Simulation summary

compound  space group  case  theory  remark  result
C40 CrSi2  -  -  DFT (r2SCAN)  -  lowest zone-center optical phonon frequency (negative if imaginary) 209.3 cm⁻¹
MgIr6Ga6  P6/mmm  -  MACE-MPA-0 (machine-learned potential)  -  lowest zone-center optical phonon frequency (negative if imaginary) -79.18 cm⁻¹
Fe2NiCu2  Immm  -  SevenNet-0 (machine-learned potential)  -  lowest zone-center optical phonon frequency (negative if imaginary) 76.81 cm⁻¹
AgCu2Sn  F-43m  -  PET-OMat-S (machine-learned potential)  -  lowest zone-center optical phonon frequency (negative if imaginary) 91.61 cm⁻¹
ZrHf2S2Se4  -  two-dimensional structure, ΔL/L_0 = +2.25% along the in-plane direction orthogonal to a shortest lattice vector, other dimensions clamped  CHGNet 0.3.0 (machine-learned potential)  -  lowest zone-center optical phonon frequency (negative if imaginary) 49.16 cm⁻¹
VS2  -  two-dimensional structure, ΔL/L_0 = +3% along the in-plane direction orthogonal to a shortest lattice vector, other dimensions clamped  DFT (r2SCAN)  -  lowest zone-center optical phonon frequency (negative if imaginary) 176.9 cm⁻¹
Al2PAs  P3m1  -  GFN1-xTB (tight binding)  -  lowest zone-center optical phonon frequency (negative if imaginary) 44.22 cm⁻¹
2H-NbS2  P6_3/mmc, No. 194  at 8 GPa  PBE+D3(BJ)  -  lowest zone-center optical phonon frequency (negative if imaginary) 20.73 cm⁻¹
Al4Ni2Mo3  C222, No. 21  -  SevenNet-l3i5 (machine-learned potential)  -  lowest zone-center optical phonon frequency (negative if imaginary) -95.98 cm⁻¹
ordered Ba0.5Sr0.5ZrO3  Pmm2, No. 25  -  MACE-MPA-0 (machine-learned potential)  -  lowest zone-center optical phonon frequency (negative if imaginary) 54.45 cm⁻¹
NiSe  P4_2/mmc, No. 131  -1.5% [001] uniaxial strain  DFT (r2SCAN)  doubtful  lowest zone-center optical phonon frequency (negative if imaginary) 129.6 cm⁻¹
SiI3  C2/m, No. 12  -  DFT (LDA)  -  lowest zone-center optical phonon frequency (negative if imaginary) 21.27 cm⁻¹
fluorite-type Ga2Pt  Fm-3m, No. 225  -  DFT (PBEsol)  -  lowest zone-center optical phonon frequency (negative if imaginary) 168.0 cm⁻¹
L10 CuAu  -  +0.5% equibiaxial strain in (001)  PET-OMat-S (machine-learned potential)  doubtful: it relaxed to a cell whose proportions differ from the given one's by over 8%  lowest zone-center optical phonon frequency (negative if imaginary) 149.3 cm⁻¹
half-Heusler NiScSb  F-43m, No. 216  -  DFT (PBE)  -  lowest zone-center optical phonon frequency (negative if imaginary) 194.1 cm⁻¹
ordered Ge0.25Si0.75  R3m, No. 160  -  DFT (PBE)  -  lowest zone-center optical phonon frequency (negative if imaginary) 94.10 cm⁻¹
ScInN2  R-3m  -2% biaxial strain in the (10-10) plane  MACE-MPA-0 (machine-learned potential)  -  lowest zone-center optical phonon frequency (negative if imaginary) 103.1 cm⁻¹
Zn2AsBr  P3m1, No. 156  -  DFT (LDA)  -  lowest zone-center optical phonon frequency (negative if imaginary) 32.18 cm⁻¹
Sb2S3  -  two-dimensional structure, in-plane strain: -0.5%, biaxial  DFT (PBEsol)  -  lowest zone-center optical phonon frequency (negative if imaginary) 56.31 cm⁻¹
TiSiC2  R3m  -  DFT (PBEsol)  -  lowest zone-center optical phonon frequency (negative if imaginary) 164.3 cm⁻¹; average ε_∞ 13.30; directionally averaged long-wavelength refractive index 3.647
CsTlF2  P4/mmm  -  PET-MAD-S 1.6 (machine-learned potential)  -  lowest zone-center optical phonon frequency (negative if imaginary) -143.3 cm⁻¹
gamma-SnF2  P41212  -  DFT (PBEsol)  -  lowest zone-center optical phonon frequency (negative if imaginary) 35.88 cm⁻¹; average ε_∞ 3.653; directionally averaged long-wavelength refractive index 1.911; birefringence (n_e − n_o) 0.006
ordered In0.5Ga0.5S  P6_3mc, No. 186  -  PBE+D3(BJ)  -  lowest zone-center optical phonon frequency (negative if imaginary) 21.33 cm⁻¹
Zn3CuO4  Amm2, No. 38  -  MACE-MPA-0 (machine-learned potential)  -  lowest zone-center optical phonon frequency (negative if imaginary) 73.39 cm⁻¹